{"formula": "interstitial O2 in an amorphous In–Ga–Zn oxide with atomic ratio In:Ga:Zn = 2:1:1", "case": "at the edge of a void, where it stays an S = 1 O2 molecule at net charge 0, one O with no metal neighbor and the other attached to Zn at 2.49 Å", "xc": "HSE06", "remark": "a learned potential made the glass; not checked against measurements, and a related check on crystals missed; one site in one model", "transition level ε(-1/0) measured down from the CBM [eV]": 0.41}
{"formula": "oxygen vacancy in amorphous gallium–zinc oxide (Ga:Zn atomic ratio 1:1)", "case": "structure 1, 162 atoms per cell", "xc": "DD-PBE0", "remark": "a learned potential made the glass; not checked against measurements", "depth of the thermodynamic transition level ε(+2/0) below the CBM, using the most stable site for each charge [eV]": 0.52}
{"formula": "interstitial O in amorphous In-Ga-Zn oxide (In:Ga:Zn = 1:3:6)", "case": "at a site where it rests at charge 0 as a peroxide ion, with O bonded to Ga at 1.92 Å, Zn at 2.13 Å, Zn at 2.19 Å, and O bonded to Zn at 2.08 Å, Ga at 2.08 Å", "xc": "DD-PBE0", "remark": "a learned potential made the glass; not checked against measurements, and a related check on crystals missed; a single hole may be bound too weakly; one site in one model; includes a lasting rearrangement of the glass; a lower form of another sort isn't counted", "transition level ε(-2/-1) measured down from the CBM [eV]": 2.26, "transition level ε(-2/-1) measured from the VBM [eV]": 1.39}
{"formula": "amorphous gallium zinc oxide (5:1 Ga:Zn) with one O replaced by N", "case": "3-fold O site, pre-defect bonds to Ga of 1.79/1.88/1.91 Å", "xc": "HSE06", "remark": "a learned potential made the glass; not checked against measurements, and a related check on crystals missed; the RPA puts such levels lower in energy; one site in one model", "transition level ε(-1/+1) measured down from the CBM [eV]": 1.85}
{"formula": "N_O in a-InGaZnO4 (cooling rate 270 K/ps)", "case": "avg. over sites", "xc": "r2SCAN", "remark": "a learned potential made the glass; not checked against measurements, and a related check on crystals missed; the RPA puts such levels lower in energy", "transition level ε(-1/+1) measured down from the CBM [eV]": 0.67}
{"formula": "amorphous indium gallium oxide (3:1 In:Ga) with one O replaced by N", "case": "O site originally coordinated by Ga (1.97 Å) and three In (2.12, 2.19 and 2.32 Å)", "xc": "HSE06", "remark": "a learned potential made the glass; not checked against measurements, and a related check on crystals missed; the RPA puts such levels lower in energy; one site in one model", "transition level ε(-1/+1) measured down from the CBM [eV]": 0.32}
{"formula": "amorphous Ga2O3 with an O vacancy", "case": "mean over samples", "xc": "HISS", "remark": "a learned potential made the glass; not checked against measurements", "depth of the thermodynamic transition level ε(+2/0) below the CBM, using the most stable site for each charge [eV]": 0.60}
{"formula": "O_i in a-Ga-Zn-O (Ga:Zn = 2:1)", "case": "at a site where it rests at charge 0 as a peroxide ion, with O bonded to Ga at 1.89 Å, Zn at 2.10 Å, and O bonded to Ga at 1.95 Å, Zn at 2.16 Å, Zn at 2.22 Å", "xc": "HSE06", "remark": "a learned potential made the glass; not checked against measurements, and a related check on crystals missed; the RPA puts such levels lower in energy; one site in one model; includes a lasting rearrangement of the glass", "transition level ε(-2/0) measured down from the CBM [eV]": 1.71}
{"formula": "interstitial H in amorphous In-Zn oxide (In:Zn = 5:1)", "case": "174-atom sample no. 4", "xc": "r2SCAN", "remark": "a learned potential made the glass; not checked against measurements; the RPA puts such levels lower in energy", "energy below the CB edge at which the formation energies of the most stable +1 site and the most stable -1 site cross (hydride only for charge -1) [eV]": -1.51}
{"formula": "interstitial O2 in an amorphous In–Ga–Zn oxide with atomic ratio In:Ga:Zn = 2:3:1", "case": "void-adjacent site where it sits as triplet O2 in charge state 0, neither O bonded to a metal", "xc": "r2SCAN", "remark": "a learned potential made the glass; not checked against measurements, and a related check on crystals missed; one site in one model", "transition level ε(-2/0) measured down from the CBM [eV]": 0.40, "transition level ε(-1/0) measured down from the CBM [eV]": 0.35, "transition level ε(-2/-1) measured down from the CBM [eV]": 0.45}
{"formula": "an interstitial O2 molecule in amorphous In-Ga-Zn oxide (In:Ga:Zn = 5:1:3)", "case": "at a site beside a void where it rests at charge 0 as a triplet O2 molecule, with O bonded to Zn at 2.47 Å, In at 2.64 Å, and O bonded to Zn at 2.40 Å", "xc": "r2SCAN", "remark": "a learned potential made the glass; not checked against measurements, and a related check on crystals missed; one site in one model; includes a lasting rearrangement of the glass; in a larger cell the conduction band may take its electrons", "transition level ε(-2/-1) measured down from the CBM [eV]": 0.14}
{"formula": "amorphous indium zinc oxide (2:1 In:Zn) with one O replaced by Cl", "case": "4-fold O site, pre-defect In–O distances 2.07/2.15/2.23/2.52 Å", "xc": "HSE06", "remark": "a learned potential made the glass; not checked against measurements; one site in one model; the ion has left its site, so it's more like an interstitial near a neutral vacancy; includes a lasting rearrangement of the glass", "transition level ε(-1/+1) measured down from the CBM [eV]": -0.97}
{"formula": "O at an interstitial site in amorphous In-Ga-Zn oxide (In:Ga:Zn = 10:1:1 at. ratio)", "case": "O_a–O_b peroxo species when q = 0, r(O_a–In) = 2.28, 2.28 Å, r(O_b–Ga) = 1.92 Å, r(O_b–In) = 2.23, 2.60 Å", "xc": "HSE06 (relaxed in HSE06)", "remark": "a learned potential made the glass; not checked against measurements, and a related check on crystals missed; one site in one model; includes a lasting rearrangement of the glass", "transition level ε(-1/0) measured down from the CBM [eV]": 0.35, "transition level ε(-2/-1) measured down from the CBM [eV]": 0.89, "transition level ε(-2/0) measured from the VBM [eV]": 1.48, "transition level ε(-1/0) measured from the VBM [eV]": 1.75, "transition level ε(-2/-1) measured from the VBM [eV]": 1.20}
{"formula": "N on O's site in amorphous In-Ga-Zn oxide (In:Ga:Zn = 2:2:1)", "case": "at an O site originally bonded to Ga at 1.85 Å, Ga at 1.86 Å, In at 2.25 Å", "xc": "r2SCAN", "remark": "a learned potential made the glass; not checked against measurements, and a related check on crystals missed; the RPA puts such levels lower in energy; one site in one model", "transition level ε(-1/+1) measured down from the CBM [eV]": 0.68}
{"formula": "substitutional F at the O site in a-InGaZnO with In:Ga:Zn = 1:1:2", "case": "O site originally coordinated by Zn (1.97 Å) and three In (2.12, 2.17 and 2.30 Å)", "xc": "HSE06", "remark": "a learned potential made the glass; not checked against measurements; one site in one model; includes a lasting rearrangement of the glass", "transition level ε(-1/+1) measured down from the CBM [eV]": -0.13}
{"formula": "a-In2O3:O_i", "case": "avg. over sites", "xc": "HSE06", "remark": "a learned potential made the glass; not checked against measurements, and a related check on crystals missed; the RPA puts such levels lower in energy", "transition level ε(-2/0) measured down from the CBM [eV]": 0.47}